Relaxed structures from a DFT study of O2 adsorbed on Ru(0001) precovered with 1.3 chd per nm²

They can include metastable forms and reference structures, such as a clean host or a free molecule. Learned potentials proposed many of the starting structures, and made any amorphous part.

A slab (C12H16O2Ru100), relaxed in rev-vdW-DF2 with the first 50 atoms held:
130
Lattice="13.5531 0 0 -6.7765 11.7373 0 0 0 25" pbc="T T F"
Ru 0 1.565 6
Ru 2.711 1.565 6
Ru 5.421 1.565 6
Ru 8.132 1.565 6
Ru 10.842 1.565 6
Ru -1.355 3.912 6
Ru 1.355 3.912 6
Ru 4.066 3.912 6
Ru 6.777 3.912 6
Ru 9.487 3.912 6
Ru -2.711 6.26 6
Ru 0 6.26 6
Ru 2.711 6.26 6
Ru 5.421 6.26 6
Ru 8.132 6.26 6
Ru -4.066 8.607 6
Ru -1.355 8.607 6
Ru 1.355 8.607 6
Ru 4.066 8.607 6
Ru 6.776 8.607 6
Ru -5.421 10.955 6
Ru -2.711 10.955 6
Ru 0 10.955 6
Ru 2.711 10.955 6
Ru 5.421 10.955 6
Ru 1.355 0.782 8.138
Ru 4.066 0.782 8.138
Ru 6.777 0.782 8.138
Ru 9.487 0.782 8.138
Ru 12.198 0.782 8.138
Ru 0 3.13 8.138
Ru 2.711 3.13 8.138
Ru 5.421 3.13 8.138
Ru 8.132 3.13 8.138
Ru 10.843 3.13 8.138
Ru -1.355 5.477 8.138
Ru 1.355 5.477 8.138
Ru 4.066 5.477 8.138
Ru 6.777 5.477 8.138
Ru 9.487 5.477 8.138
Ru -2.711 7.825 8.138
Ru 0 7.825 8.138
Ru 2.711 7.825 8.138
Ru 5.421 7.825 8.138
Ru 8.132 7.825 8.138
Ru -4.066 10.172 8.138
Ru -1.355 10.172 8.138
Ru 1.355 10.172 8.138
Ru 4.066 10.172 8.138
Ru 6.777 10.172 8.138
Ru 8.128 1.568 10.244
Ru -0.001 1.56 10.26
Ru 2.706 1.565 10.272
Ru 5.426 1.57 10.265
Ru 10.846 1.583 10.279
Ru -1.362 3.909 10.27
Ru 1.36 3.913 10.269
Ru 4.063 3.91 10.273
Ru 6.786 3.908 10.268
Ru 9.486 3.919 10.267
Ru -2.713 6.26 10.267
Ru 0.01 6.268 10.268
Ru 2.72 6.272 10.255
Ru 5.418 6.255 10.27
Ru 8.129 6.273 10.267
Ru -4.071 8.615 10.264
Ru -1.362 8.609 10.268
Ru 1.367 8.614 10.274
Ru 4.077 8.606 10.279
Ru 6.771 8.605 10.282
Ru -5.417 10.957 10.284
Ru -2.722 10.955 10.27
Ru 0.003 10.957 10.284
Ru 2.703 10.955 10.276
Ru 5.422 10.962 10.284
Ru 1.358 0.782 12.338
Ru 4.069 0.784 12.337
Ru 6.75 0.775 12.319
Ru 9.473 0.786 12.323
Ru 12.245 0.806 12.325
Ru 2.755 3.104 12.334
Ru 5.395 3.139 12.318
Ru 4.067 5.446 12.346
Ru 6.797 5.472 12.307
Ru 9.473 5.498 12.345
Ru 8.174 7.832 12.329
Ru -4.068 10.176 12.337
Ru -1.36 10.227 12.33
Ru 1.299 10.162 12.327
Ru 4.087 10.204 12.337
Ru 6.805 10.195 12.335
Ru 0.01 3.187 12.369
Ru 10.85 3.15 12.436
Ru 1.377 5.397 12.367
Ru -2.675 7.784 12.38
Ru 5.454 7.81 12.41
Ru -0.077 7.897 12.388
Ru 2.683 7.878 12.444
Ru 8.087 3.122 12.47
Ru -1.249 5.527 12.482
O 0.1 4.639 13.771
O -1.363 7.132 13.771
H 9.395 0.486 14.199
H 4.221 10.51 14.197
C 4.218 6.852 14.342
C 9.889 4.125 14.362
C 8.49 3.73 14.523
H 10.128 5.2 14.513
H 4.331 5.745 14.465
C 2.882 7.387 14.533
C 2.714 8.809 14.53
C 8.148 2.344 14.575
C 10.936 3.167 14.614
C 5.381 7.676 14.58
H 1.727 9.172 14.841
H 7.136 2.11 14.92
H -1.64 3.581 14.884
H 7.784 4.485 14.877
H 2.083 6.719 14.863
H 6.287 7.131 14.873
C 3.879 9.691 14.936
C 9.205 1.327 14.96
H 11.342 1.173 15.326
C 10.542 1.93 15.39
C 5.127 8.931 15.386
H 6.005 9.597 15.355
H 3.533 10.361 15.745
H 8.791 0.696 15.769
H 4.985 8.635 16.446
H 10.465 2.216 16.46

A slab (C12H16O2Ru100), relaxed in rev-vdW-DF2 with the first 50 atoms held:
130
Lattice="13.5531 0 0 -6.7765 11.7373 0 0 0 25" pbc="T T F"
Ru 0 1.565 6
Ru 2.711 1.565 6
Ru 5.421 1.565 6
Ru 8.132 1.565 6
Ru 10.842 1.565 6
Ru -1.355 3.912 6
Ru 1.355 3.912 6
Ru 4.066 3.912 6
Ru 6.777 3.912 6
Ru 9.487 3.912 6
Ru -2.711 6.26 6
Ru 0 6.26 6
Ru 2.711 6.26 6
Ru 5.421 6.26 6
Ru 8.132 6.26 6
Ru -4.066 8.607 6
Ru -1.355 8.607 6
Ru 1.355 8.607 6
Ru 4.066 8.607 6
Ru 6.776 8.607 6
Ru -5.421 10.955 6
Ru -2.711 10.955 6
Ru 0 10.955 6
Ru 2.711 10.955 6
Ru 5.421 10.955 6
Ru 1.355 0.782 8.138
Ru 4.066 0.782 8.138
Ru 6.777 0.782 8.138
Ru 9.487 0.782 8.138
Ru 12.198 0.782 8.138
Ru 0 3.13 8.138
Ru 2.711 3.13 8.138
Ru 5.421 3.13 8.138
Ru 8.132 3.13 8.138
Ru 10.843 3.13 8.138
Ru -1.355 5.477 8.138
Ru 1.355 5.477 8.138
Ru 4.066 5.477 8.138
Ru 6.777 5.477 8.138
Ru 9.487 5.477 8.138
Ru -2.711 7.825 8.138
Ru 0 7.825 8.138
Ru 2.711 7.825 8.138
Ru 5.421 7.825 8.138
Ru 8.132 7.825 8.138
Ru -4.066 10.172 8.138
Ru -1.355 10.172 8.138
Ru 1.355 10.172 8.138
Ru 4.066 10.172 8.138
Ru 6.777 10.172 8.138
Ru 8.128 1.567 10.243
Ru -0.001 1.56 10.26
Ru 2.706 1.565 10.272
Ru 5.426 1.57 10.265
Ru 10.847 1.583 10.279
Ru -1.362 3.909 10.269
Ru 1.36 3.914 10.269
Ru 4.063 3.91 10.273
Ru 6.787 3.908 10.268
Ru 9.485 3.919 10.267
Ru -2.714 6.26 10.267
Ru 0.01 6.268 10.268
Ru 2.719 6.273 10.255
Ru 5.418 6.255 10.271
Ru 8.129 6.273 10.266
Ru -4.071 8.614 10.263
Ru -1.362 8.609 10.268
Ru 1.367 8.614 10.274
Ru 4.078 8.607 10.278
Ru 6.771 8.605 10.281
Ru -5.417 10.957 10.283
Ru -2.721 10.955 10.271
Ru 0.003 10.957 10.285
Ru 2.702 10.955 10.277
Ru 5.422 10.962 10.283
Ru 1.357 0.782 12.338
Ru 4.069 0.784 12.337
Ru 6.751 0.775 12.32
Ru 9.474 0.787 12.323
Ru 12.246 0.807 12.325
Ru 2.755 3.104 12.335
Ru 5.394 3.139 12.318
Ru 4.065 5.445 12.346
Ru 6.795 5.472 12.308
Ru 9.472 5.5 12.347
Ru 8.173 7.832 12.329
Ru -4.068 10.176 12.337
Ru -1.36 10.227 12.33
Ru 1.3 10.162 12.329
Ru 4.088 10.204 12.339
Ru 6.807 10.195 12.334
Ru 0.009 3.186 12.37
Ru 10.848 3.151 12.433
Ru 1.376 5.398 12.368
Ru -2.675 7.784 12.38
Ru 5.456 7.808 12.406
Ru -0.077 7.896 12.388
Ru 2.683 7.874 12.44
Ru 8.086 3.121 12.469
Ru -1.25 5.528 12.482
O 0.1 4.639 13.771
O -1.363 7.132 13.771
H 9.428 0.491 14.202
H 4.284 10.529 14.182
C 4.196 6.867 14.344
C 9.858 4.132 14.354
C 8.466 3.719 14.523
H 10.083 5.214 14.497
H 4.287 5.759 14.469
C 2.871 7.429 14.534
C 2.733 8.855 14.516
C 8.146 2.328 14.572
C 10.92 3.193 14.611
C 5.376 7.669 14.574
H 1.754 9.242 14.821
H 7.137 2.076 14.914
H -1.662 3.623 14.878
H 7.749 4.464 14.877
H 2.059 6.782 14.873
H 6.27 7.107 14.87
C 3.916 9.716 14.919
C 9.219 1.328 14.961
H 11.357 1.211 15.338
H 6.038 9.579 15.345
C 10.544 1.955 15.394
C 5.146 8.932 15.377
H 3.58 10.397 15.723
H 8.813 0.692 15.77
H 4.994 8.643 16.437
H 10.457 2.246 16.461

A slab (C12H16O2Ru100), relaxed in rev-vdW-DF2 with the first 50 atoms held:
130
Lattice="13.5531 0 0 -6.7765 11.7373 0 0 0 25" pbc="T T F"
Ru 0 1.565 6
Ru 2.711 1.565 6
Ru 5.421 1.565 6
Ru 8.132 1.565 6
Ru 10.842 1.565 6
Ru -1.355 3.912 6
Ru 1.355 3.912 6
Ru 4.066 3.912 6
Ru 6.777 3.912 6
Ru 9.487 3.912 6
Ru -2.711 6.26 6
Ru 0 6.26 6
Ru 2.711 6.26 6
Ru 5.421 6.26 6
Ru 8.132 6.26 6
Ru -4.066 8.607 6
Ru -1.355 8.607 6
Ru 1.355 8.607 6
Ru 4.066 8.607 6
Ru 6.776 8.607 6
Ru -5.421 10.955 6
Ru -2.711 10.955 6
Ru 0 10.955 6
Ru 2.711 10.955 6
Ru 5.421 10.955 6
Ru 1.355 0.782 8.138
Ru 4.066 0.782 8.138
Ru 6.777 0.782 8.138
Ru 9.487 0.782 8.138
Ru 12.198 0.782 8.138
Ru 0 3.13 8.138
Ru 2.711 3.13 8.138
Ru 5.421 3.13 8.138
Ru 8.132 3.13 8.138
Ru 10.843 3.13 8.138
Ru -1.355 5.477 8.138
Ru 1.355 5.477 8.138
Ru 4.066 5.477 8.138
Ru 6.777 5.477 8.138
Ru 9.487 5.477 8.138
Ru -2.711 7.825 8.138
Ru 0 7.825 8.138
Ru 2.711 7.825 8.138
Ru 5.421 7.825 8.138
Ru 8.132 7.825 8.138
Ru -4.066 10.172 8.138
Ru -1.355 10.172 8.138
Ru 1.355 10.172 8.138
Ru 4.066 10.172 8.138
Ru 6.777 10.172 8.138
Ru 6.779 3.914 10.226
Ru 5.414 10.958 10.249
Ru 0.022 1.558 10.278
Ru 2.703 1.56 10.27
Ru 5.419 1.58 10.276
Ru 8.138 1.576 10.282
Ru 10.839 1.572 10.27
Ru -1.357 3.912 10.263
Ru 1.352 3.915 10.26
Ru 4.077 3.914 10.291
Ru 9.496 3.914 10.275
Ru -2.699 6.257 10.281
Ru -0.008 6.257 10.282
Ru 2.706 6.261 10.276
Ru 5.421 6.261 10.283
Ru 8.129 6.264 10.303
Ru -4.073 8.615 10.275
Ru -1.343 8.608 10.277
Ru 1.351 8.601 10.262
Ru 4.062 8.613 10.265
Ru 6.778 8.617 10.28
Ru -5.417 10.946 10.26
Ru 0.004 10.948 10.271
Ru -2.708 10.963 10.267
Ru 2.712 10.956 10.277
Ru 4.14 0.823 12.319
Ru 12.173 0.79 12.318
Ru 0.044 3.133 12.312
Ru 2.739 3.15 12.331
Ru 10.827 3.108 12.338
Ru 1.376 5.468 12.33
Ru 4.004 5.518 12.338
Ru 2.714 7.834 12.329
Ru 5.415 7.788 12.331
Ru 8.085 7.807 12.323
Ru -2.688 7.868 12.336
Ru 0.042 7.859 12.331
Ru 4.083 10.128 12.32
Ru -4.014 10.201 12.348
Ru -1.386 10.181 12.323
Ru 6.812 0.697 12.393
Ru 1.398 0.798 12.43
Ru 9.435 0.807 12.396
Ru 5.362 3.096 12.399
Ru 8.171 3.13 12.377
Ru -1.322 5.459 12.428
Ru 6.75 5.556 12.39
Ru 1.359 10.203 12.407
Ru 9.506 5.558 12.453
Ru 6.735 10.153 12.458
O 6.765 3.932 13.551
O 1.387 11.725 13.762
H 11.903 0.941 14.189
H -2.609 8.229 14.19
C -5.051 11.214 14.343
C -2.438 4.546 14.392
H 11.26 3.453 14.527
C 9.759 5.043 14.544
C 9.533 6.454 14.545
C 7.445 10.217 14.508
H -4.005 10.865 14.499
C 1.447 0.87 14.603
C -1.312 5.419 14.607
C 6.078 10.636 14.558
C 12.527 0.33 14.941
H 2.305 1.481 14.902
H 8.976 4.352 14.865
H -0.378 4.925 14.899
H 8.536 6.769 14.871
C -2.89 7.391 14.932
H 7.726 9.225 14.874
H 5.361 9.89 14.913
H -0.06 2.237 15.324
H -0.752 7.389 15.3
C 0.181 1.162 15.379
C -1.603 6.692 15.374
H 11.77 0.303 15.747
H -3.257 8.052 15.74
H 0.38 0.941 16.448
H -1.705 6.424 16.446

A slab (C12H16O2Ru100, net moment 1.8 μB), relaxed in rev-vdW-DF2 with the first 50 atoms held:
130
Lattice="13.5531 0 0 -6.7765 11.7373 0 0 0 25" pbc="T T F"
Ru 0 1.565 6
Ru 2.711 1.565 6
Ru 5.421 1.565 6
Ru 8.132 1.565 6
Ru 10.842 1.565 6
Ru -1.355 3.912 6
Ru 1.355 3.912 6
Ru 4.066 3.912 6
Ru 6.777 3.912 6
Ru 9.487 3.912 6
Ru -2.711 6.26 6
Ru 0 6.26 6
Ru 2.711 6.26 6
Ru 5.421 6.26 6
Ru 8.132 6.26 6
Ru -4.066 8.607 6
Ru -1.355 8.607 6
Ru 1.355 8.607 6
Ru 4.066 8.607 6
Ru 6.776 8.607 6
Ru -5.421 10.955 6
Ru -2.711 10.955 6
Ru 0 10.955 6
Ru 2.711 10.955 6
Ru 5.421 10.955 6
Ru 1.355 0.782 8.138
Ru 4.066 0.782 8.138
Ru 6.777 0.782 8.138
Ru 9.487 0.782 8.138
Ru 12.198 0.782 8.138
Ru 0 3.13 8.138
Ru 2.711 3.13 8.138
Ru 5.421 3.13 8.138
Ru 8.132 3.13 8.138
Ru 10.843 3.13 8.138
Ru -1.355 5.477 8.138
Ru 1.355 5.477 8.138
Ru 4.066 5.477 8.138
Ru 6.777 5.477 8.138
Ru 9.487 5.477 8.138
Ru -2.711 7.825 8.138
Ru 0 7.825 8.138
Ru 2.711 7.825 8.138
Ru 5.421 7.825 8.138
Ru 8.132 7.825 8.138
Ru -4.066 10.172 8.138
Ru -1.355 10.172 8.138
Ru 1.355 10.172 8.138
Ru 4.066 10.172 8.138
Ru 6.777 10.172 8.138
Ru 5.416 10.955 10.249
Ru 0.016 1.561 10.279
Ru 2.706 1.563 10.274
Ru 5.423 1.569 10.272
Ru 8.135 1.57 10.281
Ru 10.832 1.566 10.278
Ru -1.355 3.91 10.263
Ru 1.353 3.916 10.26
Ru 4.067 3.915 10.276
Ru 6.782 3.919 10.261
Ru 9.495 3.919 10.263
Ru -2.709 6.253 10.282
Ru -0.007 6.261 10.281
Ru 2.709 6.259 10.277
Ru 5.414 6.261 10.276
Ru 8.134 6.264 10.28
Ru -4.072 8.617 10.275
Ru -1.348 8.609 10.278
Ru 1.349 8.605 10.279
Ru 4.065 8.613 10.267
Ru 6.773 8.618 10.287
Ru -5.418 10.947 10.262
Ru -2.709 10.959 10.271
Ru 0.001 10.957 10.275
Ru 2.71 10.957 10.278
Ru 4.121 0.814 12.321
Ru 6.785 0.783 12.34
Ru 9.46 0.792 12.334
Ru 12.171 0.789 12.327
Ru 0.047 3.134 12.315
Ru 5.431 3.135 12.335
Ru 8.112 3.119 12.327
Ru 10.849 3.117 12.348
Ru 2.728 3.155 12.331
Ru 1.378 5.476 12.335
Ru 4.063 5.477 12.344
Ru 6.736 5.475 12.328
Ru 0.029 7.846 12.339
Ru 2.71 7.823 12.337
Ru 5.405 7.797 12.33
Ru 8.091 7.804 12.319
Ru -2.693 7.864 12.338
Ru -4.02 10.194 12.349
Ru -1.336 10.2 12.331
Ru 1.356 10.175 12.341
Ru 4.04 10.157 12.325
Ru 1.404 0.8 12.434
Ru -1.323 5.465 12.416
Ru 9.455 5.537 12.46
Ru 6.742 10.149 12.455
H 11.9 0.941 14.194
H -2.652 8.151 14.213
C -2.513 4.497 14.33
C -5.048 11.216 14.349
H 11.183 3.395 14.46
C 9.689 4.987 14.533
C 7.447 10.219 14.51
H -4.002 10.866 14.503
C 1.45 0.87 14.611
C -1.377 5.351 14.588
C 9.468 6.4 14.558
C 6.083 10.638 14.562
C 12.531 0.33 14.944
H 2.308 1.483 14.909
H 8.922 4.285 14.87
H -0.458 4.833 14.885
H 8.474 6.717 14.893
H 7.728 9.226 14.874
H 5.363 9.891 14.91
C -2.945 7.32 14.956
H -0.063 2.24 15.321
C 0.181 1.166 15.38
C -1.673 6.596 15.398
H -0.816 7.289 15.37
H 11.775 0.307 15.75
H -3.304 7.98 15.768
H 0.377 0.955 16.451
H -1.804 6.284 16.454
O 11.257 2.765 16.969
O 10.682 3.702 17.546

A slab (C12H16O2Ru100, net moment 1.8 μB), relaxed in rev-vdW-DF2 with the first 50 atoms held:
130
Lattice="13.5531 0 0 -6.7765 11.7373 0 0 0 25" pbc="T T F"
Ru 0 1.565 6
Ru 2.711 1.565 6
Ru 5.421 1.565 6
Ru 8.132 1.565 6
Ru 10.842 1.565 6
Ru -1.355 3.912 6
Ru 1.355 3.912 6
Ru 4.066 3.912 6
Ru 6.776 3.912 6
Ru 9.487 3.912 6
Ru -2.711 6.26 6
Ru 0 6.26 6
Ru 2.711 6.26 6
Ru 5.421 6.26 6
Ru 8.132 6.26 6
Ru -4.066 8.607 6
Ru -1.355 8.607 6
Ru 1.355 8.607 6
Ru 4.066 8.607 6
Ru 6.776 8.607 6
Ru -5.421 10.955 6
Ru -2.711 10.955 6
Ru 0 10.955 6
Ru 2.711 10.955 6
Ru 5.421 10.955 6
Ru 1.355 0.782 8.138
Ru 4.066 0.782 8.138
Ru 6.776 0.782 8.138
Ru 9.487 0.782 8.138
Ru 12.198 0.782 8.138
Ru 0 3.13 8.138
Ru 2.711 3.13 8.138
Ru 5.421 3.13 8.138
Ru 8.132 3.13 8.138
Ru 10.842 3.13 8.138
Ru -1.355 5.477 8.138
Ru 1.355 5.477 8.138
Ru 4.066 5.477 8.138
Ru 6.776 5.477 8.138
Ru 9.487 5.477 8.138
Ru -2.711 7.825 8.138
Ru 0 7.825 8.138
Ru 2.711 7.825 8.138
Ru 5.421 7.825 8.138
Ru 8.132 7.825 8.138
Ru -4.066 10.172 8.138
Ru -1.355 10.172 8.138
Ru 1.355 10.172 8.138
Ru 4.066 10.172 8.138
Ru 6.776 10.172 8.138
Ru 5.414 10.955 10.248
Ru 0.017 1.56 10.278
Ru 2.706 1.562 10.274
Ru 5.423 1.569 10.273
Ru 8.134 1.569 10.281
Ru 10.832 1.566 10.278
Ru -1.355 3.909 10.261
Ru 1.353 3.916 10.26
Ru 4.067 3.914 10.276
Ru 6.782 3.918 10.261
Ru 9.495 3.919 10.264
Ru -2.709 6.252 10.283
Ru -0.007 6.261 10.281
Ru 2.709 6.258 10.278
Ru 5.414 6.26 10.276
Ru 8.134 6.263 10.28
Ru -4.072 8.616 10.275
Ru -1.349 8.608 10.278
Ru 1.349 8.605 10.28
Ru 4.065 8.613 10.267
Ru 6.773 8.617 10.287
Ru -5.419 10.946 10.263
Ru -2.709 10.958 10.271
Ru 0.001 10.956 10.275
Ru 2.71 10.956 10.279
Ru 4.12 0.814 12.322
Ru 6.786 0.782 12.34
Ru 9.461 0.791 12.334
Ru 12.172 0.789 12.327
Ru 0.051 3.133 12.314
Ru 5.431 3.134 12.335
Ru 8.113 3.119 12.327
Ru 10.851 3.119 12.346
Ru 2.728 3.153 12.331
Ru 1.378 5.475 12.335
Ru 4.063 5.476 12.344
Ru 6.737 5.474 12.329
Ru 0.029 7.845 12.339
Ru 2.71 7.822 12.337
Ru 5.405 7.795 12.33
Ru 8.09 7.802 12.318
Ru -2.693 7.861 12.338
Ru -1.336 10.198 12.332
Ru 1.357 10.175 12.342
Ru 4.04 10.158 12.326
Ru 1.404 0.796 12.43
Ru -1.323 5.463 12.42
Ru -4.017 10.188 12.353
Ru 9.457 5.536 12.462
Ru 6.739 10.147 12.452
H 11.94 0.975 14.198
H -2.678 8.14 14.218
C -2.472 4.488 14.335
C -5.063 11.157 14.335
H 11.243 3.391 14.47
C 9.721 4.959 14.53
C 7.412 10.185 14.509
H -4.02 10.78 14.475
C 1.475 0.816 14.608
C -1.351 5.362 14.593
C 9.475 6.367 14.567
C 6.059 10.64 14.558
C 12.545 0.339 14.947
H 2.352 1.403 14.902
H 8.966 4.243 14.865
H -0.422 4.861 14.889
H 8.478 6.663 14.909
H 7.67 9.186 14.871
H 5.317 9.912 14.899
C -2.952 7.305 14.963
H 0.006 2.217 15.346
C 0.22 1.137 15.389
C -1.666 6.603 15.401
H -0.821 7.311 15.368
H 11.788 0.333 15.752
H -3.319 7.959 15.777
H 0.414 0.904 16.456
H -1.786 6.291 16.458
O 11.324 2.781 16.988
O 10.73 3.711 17.556

A slab (C12H16O2Ru100), relaxed in rev-vdW-DF2 with the first 50 atoms held:
130
Lattice="13.5531 0 0 -6.7765 11.7373 0 0 0 25" pbc="T T F"
Ru 0 1.565 6
Ru 2.711 1.565 6
Ru 5.421 1.565 6
Ru 8.132 1.565 6
Ru 10.842 1.565 6
Ru -1.355 3.912 6
Ru 1.355 3.912 6
Ru 4.066 3.912 6
Ru 6.777 3.912 6
Ru 9.487 3.912 6
Ru -2.711 6.26 6
Ru 0 6.26 6
Ru 2.711 6.26 6
Ru 5.421 6.26 6
Ru 8.132 6.26 6
Ru -4.066 8.607 6
Ru -1.355 8.607 6
Ru 1.355 8.607 6
Ru 4.066 8.607 6
Ru 6.776 8.607 6
Ru -5.421 10.955 6
Ru -2.711 10.955 6
Ru 0 10.955 6
Ru 2.711 10.955 6
Ru 5.421 10.955 6
Ru 1.355 0.782 8.138
Ru 4.066 0.782 8.138
Ru 6.777 0.782 8.138
Ru 9.487 0.782 8.138
Ru 12.198 0.782 8.138
Ru 0 3.13 8.138
Ru 2.711 3.13 8.138
Ru 5.421 3.13 8.138
Ru 8.132 3.13 8.138
Ru 10.843 3.13 8.138
Ru -1.355 5.477 8.138
Ru 1.355 5.477 8.138
Ru 4.066 5.477 8.138
Ru 6.777 5.477 8.138
Ru 9.487 5.477 8.138
Ru -2.711 7.825 8.138
Ru 0 7.825 8.138
Ru 2.711 7.825 8.138
Ru 5.421 7.825 8.138
Ru 8.132 7.825 8.138
Ru -4.066 10.172 8.138
Ru -1.355 10.172 8.138
Ru 1.355 10.172 8.138
Ru 4.066 10.172 8.138
Ru 6.777 10.172 8.138
Ru 2.701 10.955 10.247
Ru -0.007 1.559 10.272
Ru 2.712 1.571 10.276
Ru 5.427 1.567 10.282
Ru 8.122 1.567 10.278
Ru 10.859 1.564 10.278
Ru -1.363 3.912 10.257
Ru 1.358 3.917 10.276
Ru 4.08 3.918 10.263
Ru 6.786 3.919 10.265
Ru 9.489 3.909 10.263
Ru -2.72 6.26 10.28
Ru 0.002 6.259 10.28
Ru 2.704 6.262 10.259
Ru 5.416 6.253 10.287
Ru 8.137 6.252 10.279
Ru -4.055 8.608 10.276
Ru -1.362 8.604 10.283
Ru 1.357 8.618 10.268
Ru 4.048 8.617 10.294
Ru 6.777 8.621 10.275
Ru 5.425 10.949 10.262
Ru -5.417 10.96 10.268
Ru -2.71 10.956 10.274
Ru -0.001 10.96 10.279
Ru 1.408 0.819 12.322
Ru 4.077 0.779 12.339
Ru 6.751 0.792 12.336
Ru 9.462 0.792 12.324
Ru 0.008 3.149 12.327
Ru 2.719 3.109 12.323
Ru 5.41 3.108 12.328
Ru 8.141 3.115 12.349
Ru 10.887 3.133 12.318
Ru -1.339 5.469 12.331
Ru 1.308 5.454 12.322
Ru -2.673 7.843 12.339
Ru -0.019 7.829 12.327
Ru 5.441 7.838 12.296
Ru 8.156 7.864 12.333
Ru -4.045 10.199 12.33
Ru -1.352 10.178 12.34
Ru 1.33 10.163 12.325
Ru 6.83 10.193 12.349
Ru 12.243 0.793 12.433
Ru 4.026 5.492 12.399
Ru 6.757 5.534 12.446
Ru 9.518 5.465 12.418
Ru 2.719 7.792 12.41
Ru 4.038 10.163 12.439
H 9.195 0.914 14.203
H 8.208 8.183 14.203
O 3.605 5.933 14.279
O 3.013 7.25 14.283
C 5.765 11.142 14.343
C 8.296 4.514 14.357
H 8.426 3.41 14.483
C 6.951 5.028 14.53
C 6.749 6.447 14.526
C 4.698 10.158 14.501
C 3.339 10.595 14.55
H 6.811 10.778 14.483
C 12.285 0.798 14.613
C 9.442 5.362 14.593
H 5.748 6.766 14.836
H 4.953 9.149 14.84
C 9.808 0.288 14.95
H -0.399 1.394 14.913
H 6.156 4.349 14.853
H 10.36 4.84 14.889
C 7.897 7.351 14.939
H 2.612 9.848 14.882
H 10.798 2.18 15.348
C 11.025 1.101 15.395
C 9.161 6.618 15.39
H -3.527 7.301 15.355
H 7.535 8.014 15.748
H 9.052 0.261 15.757
H 11.225 0.867 16.46
H 9.027 6.323 16.451

A slab (C12H16Ru100), relaxed in rev-vdW-DF2 with the first 50 atoms held:
128
Lattice="13.5531 0 0 -6.7765 11.7373 0 0 0 25" pbc="T T F"
Ru 0 1.565 6
Ru 2.711 1.565 6
Ru 5.421 1.565 6
Ru 8.132 1.565 6
Ru 10.842 1.565 6
Ru -1.355 3.912 6
Ru 1.355 3.912 6
Ru 4.066 3.912 6
Ru 6.777 3.912 6
Ru 9.487 3.912 6
Ru -2.711 6.26 6
Ru 0 6.26 6
Ru 2.711 6.26 6
Ru 5.421 6.26 6
Ru 8.132 6.26 6
Ru -4.066 8.607 6
Ru -1.355 8.607 6
Ru 1.355 8.607 6
Ru 4.066 8.607 6
Ru 6.776 8.607 6
Ru -5.421 10.955 6
Ru -2.711 10.955 6
Ru 0 10.955 6
Ru 2.711 10.955 6
Ru 5.421 10.955 6
Ru 1.355 0.782 8.138
Ru 4.066 0.782 8.138
Ru 6.777 0.782 8.138
Ru 9.487 0.782 8.138
Ru 12.198 0.782 8.138
Ru 0 3.13 8.138
Ru 2.711 3.13 8.138
Ru 5.421 3.13 8.138
Ru 8.132 3.13 8.138
Ru 10.843 3.13 8.138
Ru -1.355 5.477 8.138
Ru 1.355 5.477 8.138
Ru 4.066 5.477 8.138
Ru 6.777 5.477 8.138
Ru 9.487 5.477 8.138
Ru -2.711 7.825 8.138
Ru 0 7.825 8.138
Ru 2.711 7.825 8.138
Ru 5.421 7.825 8.138
Ru 8.132 7.825 8.138
Ru -4.066 10.172 8.138
Ru -1.355 10.172 8.138
Ru 1.355 10.172 8.138
Ru 4.066 10.172 8.138
Ru 6.777 10.172 8.138
Ru 2.705 10.955 10.249
Ru -0.005 1.562 10.274
Ru 2.713 1.569 10.272
Ru 5.424 1.57 10.28
Ru 8.122 1.568 10.279
Ru 10.86 1.561 10.278
Ru -1.358 3.916 10.259
Ru 1.356 3.915 10.276
Ru 4.071 3.919 10.26
Ru 6.785 3.92 10.263
Ru 9.487 3.909 10.26
Ru -2.718 6.261 10.282
Ru -0.001 6.259 10.277
Ru 2.704 6.261 10.276
Ru 5.423 6.264 10.281
Ru 8.134 6.253 10.283
Ru -4.059 8.609 10.278
Ru -1.362 8.605 10.279
Ru 1.355 8.613 10.267
Ru 4.062 8.618 10.287
Ru 6.77 8.617 10.275
Ru 5.424 10.947 10.262
Ru -5.42 10.959 10.271
Ru -2.709 10.957 10.274
Ru 0 10.957 10.278
Ru 1.411 0.815 12.322
Ru 4.075 0.783 12.34
Ru 6.752 0.792 12.334
Ru 9.462 0.79 12.324
Ru 2.721 3.135 12.336
Ru 5.402 3.119 12.326
Ru 8.139 3.121 12.346
Ru 10.89 3.133 12.313
Ru 0.017 3.155 12.331
Ru -1.331 5.475 12.335
Ru 1.353 5.477 12.344
Ru 4.026 5.474 12.329
Ru -2.681 7.846 12.339
Ru -0.001 7.823 12.337
Ru 2.694 7.797 12.33
Ru 5.379 7.804 12.318
Ru 8.15 7.863 12.336
Ru -4.046 10.199 12.331
Ru -1.354 10.176 12.342
Ru 1.329 10.158 12.325
Ru 6.823 10.193 12.349
Ru 12.247 0.799 12.438
Ru 9.519 5.463 12.424
Ru 6.748 5.537 12.462
Ru 4.029 10.149 12.458
H 9.208 0.934 14.202
H 8.18 8.16 14.209
C 5.8 11.206 14.346
C 8.374 4.497 14.364
H 8.532 3.401 14.498
C 7.015 4.977 14.538
C 4.742 10.209 14.509
H 6.846 10.855 14.499
C 12.299 0.861 14.611
C 9.496 5.377 14.596
C 6.774 6.388 14.559
C 3.377 10.629 14.565
H -0.395 1.471 14.909
H 6.247 4.269 14.864
H 10.431 4.883 14.886
H 5.777 6.692 14.894
H 5.023 9.215 14.87
H 2.657 9.882 14.913
C 9.828 0.321 14.954
C 7.9 7.327 14.953
H 10.796 2.226 15.342
H -3.52 7.332 15.348
C 11.036 1.15 15.393
C 9.187 6.627 15.393
H 9.073 0.292 15.761
H 7.533 7.984 15.764
H 11.24 0.923 16.46
H 9.072 6.331 16.457
